formula	symmetry	case	method	remark	result
Fe-Pt-Pd-Ni compound Fe4Pt2Pd2Ni	C2/m	-	PBEsol	-	formation energy -0.07 eV per atom
post-perovskite CaIrO3	-	(110) surface plane, thickness t = 12.1 Å	PBEsol	-	surface energy 1.63 J/m²
BiAsSe3	R3m	free-standing 2D crystal, 1 ML	optB88-vdW	-	cleavage energy 0.39 J/m²
Rb2NaRuF6 (rubidium sodium ruthenium fluoride)	Fm-3m	(110) surface plane, thickness t = 12.0 Å	r2SCAN+D3(BJ)	doubtful: the reference from which the result counts may be unsound	surface energy 0.46 J/m²
Ru3Co2Ni2	Cm	(010) surface, 6.4 Å film	MACE-MPA-0 (machine-learned potential)	-	surface energy 2.60 J/m²
Mg-Au-In compound MgAuIn	F-43m	Cd replacing In (Cd(In)), 1 in every 16 substituted	r²SCAN	doubtful	density of states within about 0.4 eV of the Fermi level 0.414 states/eV per atom
Mg-Hf-Zr-Ag compound MgHfZrAg	P4mm	(110) surface plane, thickness t = 11.1 Å	PBEsol	-	density of states within about 0.2 eV of the Fermi level 0.983 states/eV per atom
Ta-Nb-Mo-W compound TaNb2MoW2	C2/m	-	PET-MAD-S 1.6 (machine-learned potential)	-	shear modulus (Hill average) 67.12 GPa; Young's modulus (Hill average) 178.2 GPa; highest zone-centre vibration of the computed cell 222.3 cm⁻¹; energy of mixing from TaNb2Mo3 and TaNb2W3 in the P2/m structure 0.036 meV/atom; Poisson's ratio (Hill average) 0.327; longitudinal speed of sound in a polycrystal 4.376 km/s
In7GaP7Sb	Cm	neutral Sb on the P site (Sb(P)) (site 5 of 7), 32-atom cell, μi = μi(pure element)	SG4	doubtful: it includes the strain energy of another functional's geometry	formation energy 0.65 eV
Ta-Mo-Ga compound Ta2MoGa	P4/mmm	-	PBEsol	-	lowest optical phonon at the zone centre (negative if imaginary) 109.4 cm⁻¹
Mg-Ta-Pt compound Mg2TaPt3	P4/mmm	(110) surface plane, thickness t = 8.1 Å	HISS	-	density of states within about 0.2 eV of the Fermi level 0.458 states/eV per atom
Sn2AgAu3In2Bi2	P3m1	-	PET-MAD-S 1.6 (machine-learned potential)	-	formation energy -0.01 eV per atom